Computed values

Crystal	System	Functional	Remark	Thermochemical threshold at 0 K [eV]
electron-induced heterolytic cleavage CF₂Cl → CF₂⁺ + Cl⁻ in the gas phase	-	PBE0-D3(BJ)//ωB97X-D3(BJ)	not checked against measurements	10.00
the gas-phase dissociative electron attachment e⁻ + Cu(acac)(PF3) → Cu(PF3) + acac⁻	acac: acetylacetonato	ωB97M-V//ωB97X-D3(BJ)	not checked against measurements	1.77